Simulation summary

ZrInAgTe₃ in P2₁/m | r2SCAN+rVV10 | elastic constant C11 39.9 GPa | elastic constant C12 20.3 GPa | elastic constant C13 28.0 GPa | elastic constant C22 65.8 GPa | elastic constant C23 21.4 GPa | elastic constant C33 52.5 GPa
Ga₂TlCl₈ in C2/m | r2SCAN+rVV10 | mean Bader basin volume V_Bader of Tl 24.1 Å3 | mean Bader basin volume V_Bader of Ga 11.0 Å3 | mean Bader basin volume V_Bader of Cl 32.3 Å3